- MoS2, Mo knock-on, 2H polytype, coordination 6 to S, 150-atom box at 0 K, r2SCAN+rVV10-relaxed lattice, recoil direction about 3° from [10-10], 65° away from a neighbour bond, impact parameter 1.4 Å relative to the Mo atom 2.8 Å ahead: r2SCAN molecular dynamics (remark: not checked against measurements) threshold displacement energy for any permanent damage 49.1 eV, threshold displacement energy for Frenkel pair formation (not necessarily involving the struck atom) 49.1 eV
- Si2N2O, Si knock-on, sinoite, lattice a > b > c, PKA coordinated by 3 N + 1 O, 200 atoms, T = 0 K, launched ≈3° off a bond line, directed away from the bonded atom, 68° off the direction to a bonded neighbour, 81° off c, its line missing the N atom 0.7 Å ahead by 1.6 Å: r2SCAN molecular dynamics (remark: this method missed its lab check in oxides) threshold displacement energy for any permanent damage 41.0 eV, threshold displacement energy for Frenkel pair formation (not necessarily involving the struck atom) 41.0 eV